Simulation summary

Within r2SCAN+D4, ordered In$_{0.5}$Ga$_{0.5}$Sb (Ima2, orthorhombic) (remark: doubtful: it includes the strain energy of another functional's geometry) is found to have a relative energy vs. P$\bar{4}$m2 ordering of 3.525 meV atom⁻¹.

Within r2SCAN+D3(BJ), CuPt-ordered GaP$_{0.5}$As$_{0.5}$ (R3m, rhombohedral) (remark: doubtful: it includes the strain energy of another functional's geometry) is found to have a relative energy vs. P$\bar{4}$m2 ordering of 1.548 meV atom⁻¹.

Within HSE06, ordered MgS$_{0.5}$Se$_{0.5}$ (F$\bar{4}$3m, cubic) (remark: doubtful: it includes the strain energy of another functional's geometry) is found to have a relative energy vs. P$\bar{4}$m2 ordering of 2.310 meV atom⁻¹.